Simulation summary

Q: What does r2SCAN+rVV10 give for Rb2UO2Cl4·2H2O (space group P-1, no. 2)?
A: The energy of formation is -1.96 eV/atom.

Task: estimate the r²SCAN result for Ba2Sr2Be2(CN2)3N2 (space group P4/mbm, no. 127).
Answer: shear modulus 43 GPa and Young's modulus 110 GPa

Task: estimate the r²SCAN result for CsAcS2 (space group P6_3/mmc, no. 194).
Answer: bulk modulus 36 GPa

Q: What does r²SCAN give for Pd3PtB2 (space group Pm, no. 6)?
A: The energy of formation is -0.30 eV/atom.

Q: What does r2SCAN+rVV10 give for In5Te4Se4 (space group P2/m, no. 10)?
A: The bulk modulus is 31 GPa.

Task: estimate the r2SCAN+rVV10 result for a Sc5SbTe5(20-1) slab (space group C2/m, no. 12).
Answer: surface energy 0.60 J/m2

Q: What does r²SCAN give for LiSr3CdAsS3 (space group R3m)?
A: The volume is 25.4 Å³/atom.

Task: estimate the r2SCAN+rVV10 result for NaAl2TaN4 (space group P-3m1, no. 164).
Answer: net moment 0.00 μB/atom

Q: What does r²SCAN give for Zn2NiO4 (space group C2/m)?
A: The volume is 10.1 Å³/atom.

Q: What does r2SCAN+rVV10 give for Ra24Ba4In24OSe19 (space group Cm)?
A: The density is 6.59 g/cm³, the cohesive energy is 3.79 eV/atom and the states at Fermi level is 0.105 per eV per atom.

Q: What does HSE06, as a correction to r2SCAN+rVV10 give for an InSbO2F4(100) slab (space group P2_1/c, no. 14) (remark: from the mean of two faces 1.8 eV apart)?
A: The ionisation energy by HSE06 is 8.83 eV and the electron affinity by HSE06 at the most stable face is 5.71 eV.

Task: estimate the r²SCAN result for Ni2GaGeSi2 (space group R3m, no. 160).
Answer: density 6.30 g/cm³, energy above competing phases 66 meV/atom, cohesive energy 4.51 eV/atom and states at Fermi level 0.22 per eV per atom